First-principles data

We ran DFT (PBEsol) on wurtz-stannite AgCd2GaSe4 and found that its volume per atom is 26.3 Å³/atom.
We ran r2SCAN meta-GGA on TiTa4Mn5 in P4/mmm and found that its volume per atom is 13.9 Å³/atom.
We ran r2SCAN+rVV10 on Hf2TiNi in P4/mmm and found that its volume per atom is 17.4 Å³/atom.
When MgCd4S3Te2 in I-4m2 is calculated with DFT (PBEsol), the volume per atom is 28.0 Å³/atom.